Computed values

formula & system & functional & remark & result \\
\hline
GaAs & Li interstitial defect adjacent to Si replacing As, charge 0, atom: Ga with 1 Si at 2.42 Å, 3 As at 2.46 to 2.52 Å and 1 Li at 2.80 Å, 2.4 Å from the defect & HSE06 ΔSCF on r2SCAN geometries & such values missed their lab check, which had only other elements; one k-point can split like atoms by about 0.3 eV & ΔE$_{B}$(Ga 2p) relative to the perfect crystal -0.26 eV \\
amorphous HfO2 on amorphous In3GaZn2O8 & Ga atom (bonded to 4 O at 1.85 to 1.89 Å and 1 F at 2.17 Å; bonded to the added F; 3.6 Å into the amorphous In3GaZn2O8 from the interface) at an O vacancy with added F (charge +1; 2.8 Å into the amorphous In3GaZn2O8 from the interface) in a stack & PBEsol ΔSCF on HSE06 geometries & atoms' shifts narrowly missed their lab check; one small model of the interface & change in the same atom's Ga 2p binding energy on introducing the defect 0.49 eV; initial-state component of the Ga 2p CLS vs. the same atom in the defect-free cell 0.47 eV; final-state contribution to the Ga 2p core-level shift relative to the same atom without the defect 0.02 eV \\
amorphous In-Ga-Zn oxide (In:Ga:Zn = 2:1:2) & Ga atom (with a share of the trapped electrons; neighbours O at 1.92, 1.93 and 1.94 Å; nearest metal Zn at 2.45 Å; 1.74 Å from the defect) at an O vacancy (charge 0; the missing O was bonded to 1 In, 1 Ga and 1 Zn; nearest metals Ga at 1.7 Å, Zn at 1.8 Å, Zn at 2.6 Å, In at 2.9 Å and Ga at 3.7 Å) & LAK ΔSCF on r2SCAN geometries & not checked against measurements; a learned potential made the glass & Ga 2p BE shift vs. mean Ga BE of the defect-free film -0.62 eV \\
GaP & Hf replacing Ga, charge +1, atom: Ga with 4 P at 2.35 to 2.39 Å, 3.9 Å from the defect & r2SCAN ΔSCF & such values missed their lab check, which had only other elements; one k-point can split like atoms by about 0.3 eV & ΔE$_{B}$(Ga 2p) relative to the perfect crystal 0.34 eV; Ga 2p BE shift due to initial-state effects, relative to the perfect lattice 0.35 eV; ΔE$_{B}$(Ga 2p) due to final-state effects (vs. the pristine host) -0.01 eV \\
amorphous InGaZnO_x (In/Ga/Zn molar ratio 3/2/1) & Ga atom (neighbours O at 1.80, 1.83, 1.84 and 1.99 Å; nearest metal In at 2.89 Å; 2.34 Å from the defect) at an O vacancy (charge +2; the missing O was bonded to 2 In and 1 Ga; nearest metals Ga at 2.3 Å, In at 2.5 Å, In at 2.6 Å, Zn at 2.9 Å and In at 3.1 Å) & LAK ΔSCF on r2SCAN geometries & not checked against measurements; a learned potential made the glass; without the cell's charged background, about 0.2 eV higher per unit of positive charge & Ga 2p BE shift vs. mean Ga BE of the defect-free film 0.07 eV \\
a-Ga-Zn-O (cation ratio Ga:Zn = 1:5) & Ga atom (with a share of the trapped electrons; neighbours O at 1.85, 1.85 and 1.90 Å; nearest metal Zn at 2.53 Å; 2.56 Å from the defect) at interstitial H (charge -1; as a hydroxyl; nearest metals Zn at 2.3 Å, Zn at 2.4 Å, Zn at 2.6 Å, Ga at 2.6 Å and Zn at 2.6 Å) & HSE06 ΔSCF on r2SCAN geometries & not checked against measurements; a learned potential made the glass; metals trap two of the electrons, and in HSE06 such forms are almost never as stable as charge +1; includes a lasting rearrangement of the glass; without the cell's charged background, about 0.2 eV higher per unit of positive charge & Ga 2p BE shift vs. mean Ga BE of the defect-free film -0.22 eV \\
amorphous InGaZnO_x (In/Ga/Zn molar ratio 3/1/1) & nearest metal to an H on metal at an O vacancy holding one H (charge +1) & r2SCAN ΔSCF & not checked against measurements; a learned potential made the glass; without the cell's charged background, about 0.2 eV higher per unit of positive charge; some sites include a lasting rearrangement of the glass & avg. ΔBE(Ga 2p) (8 Ga sites, vs. mean Ga BE of the defect-free film) 0.13 eV; lower end of the range of Ga 2p binding-energy shifts ΔE$_{b}$ at 8 Ga sites (zero at the Ga mean of the film without defects) -0.34 eV; XPS binding-energy shift of Ga 2p from the gallium average in the defect-free film (highest value among 8 sites where the probed atom is Ga) 0.61 eV; Ga 2p core-level shift (CLS) from the mean Ga 2p binding energy of the defect-free film, averaged over the 3 sites with 3 O and 1 H nearest neighbours 0.04 eV; Ga 2p core-level shift (CLS) from the mean Ga 2p binding energy of the defect-free film, averaged over the 5 sites with 4 O and 1 H nearest neighbours 0.19 eV; avg. ΔBE(In 3d) (10 In sites, vs. mean In BE of the defect-free film) 0.14 eV \\
a-In-Ga-O (cation ratio In:Ga = 1:2) & Ga atom (with a share of the trapped electrons; neighbours O at 1.87, 1.96 and 2.21 Å; nearest metal In at 2.68 Å; 1.25 Å from the defect) at an O vacancy (charge 0; the missing O was bonded to 1 In and 2 Ga; nearest metals Ga at 1.2 Å, In at 2.2 Å, Ga at 2.6 Å, Ga at 2.8 Å and Ga at 3.5 Å) & LAK ΔSCF on r2SCAN geometries & not checked against measurements; a learned potential made the glass & Ga 2p BE shift vs. mean Ga BE of the defect-free film -0.52 eV \\
amorphous InGaZnO_x (In/Ga/Zn molar ratio 1/2/1) & Ga atom (with a share of the trapped electrons; neighbours O at 1.91, 1.91 and 1.95 Å; nearest metal Ga at 2.48 Å; 1.52 Å from the defect) at an O vacancy (charge 0; the missing O was bonded to 1 In and 2 Ga; nearest metals Ga at 1.5 Å, Ga at 1.8 Å, In at 2.9 Å, In at 2.9 Å and Zn at 3.2 Å) & r2SCAN ΔSCF & not checked against measurements; a learned potential made the glass & Ga 2p BE shift vs. mean Ga BE of the defect-free film -0.49 eV \\
amorphous Al2O3 on amorphous In3GaZn2O8 & Ga atom (bonded to 4 O at 1.80 to 1.91 Å; 2.5 Å from the defect's centre; 0.5 Å into the amorphous In3GaZn2O8 from the interface) at an O vacancy with added F (charge +1; 1.8 Å into the amorphous Al2O3 from the interface) in a stack & HSE06 ΔSCF & atoms' shifts narrowly missed their lab check; one small model of the interface; includes a wider rearrangement of the stack & Ga 2p binding energy shift relative to the average inside the defect-free amorphous In$_{3}$GaZn$_{2}$O$_{8}$ 0.27 eV \\
amorphous In-Ga oxide (In:Ga = 2:1) & Ga atom (with a share of the trapped electrons; neighbours O at 1.86, 1.91 and 1.98 Å; nearest metal In at 2.62 Å; 2.75 Å from the defect) at an O vacancy holding one H (charge -1; as H on metal; the missing O was bonded to 2 In and 1 Ga; nearest metals In at 1.9 Å, In at 2.0 Å, Ga at 2.8 Å, In at 3.4 Å and In at 3.4 Å) & r2SCAN ΔSCF & not checked against measurements; a learned potential made the glass; it may ionize in a larger cell; metals trap two of the electrons, and in HSE06 such forms are almost never as stable as charge +1; includes a lasting rearrangement of the glass; without the cell's charged background, about 0.2 eV higher per unit of positive charge & Ga 2p BE shift vs. mean Ga BE of the defect-free film -0.65 eV \\
a-Ga-Zn-O (cation ratio Ga:Zn = 2:1) & nearest metal to an H on metal at interstitial H (charge -1) & r2SCAN ΔSCF & not checked against measurements; a learned potential made the glass; without the cell's charged background, about 0.2 eV higher per unit of positive charge; some sites include a lasting rearrangement of the glass; most sites probably have a lower form & avg. ΔBE(Ga 2p) (24 Ga sites, vs. mean Ga BE of the defect-free film) -0.27 eV; lower end of the range of Ga 2p binding-energy shifts ΔE$_{b}$ at 24 Ga sites (zero at the Ga mean of the film without defects) -1.00 eV; XPS binding-energy shift of Ga 2p from the gallium average in the defect-free film (highest value among 24 sites where the probed atom is Ga) 0.25 eV; Ga 2p core-level shift (CLS) from the mean Ga 2p binding energy of the defect-free film, averaged over the 15 sites with 3 O and 1 H nearest neighbours -0.13 eV; Ga 2p core-level shift (CLS) from the mean Ga 2p binding energy of the defect-free film, averaged over the 8 sites with 4 O and 1 H nearest neighbours -0.44 eV; avg. ΔBE(Zn 2p) (8 Zn sites, vs. mean Zn BE of the defect-free film) 0.11 eV \\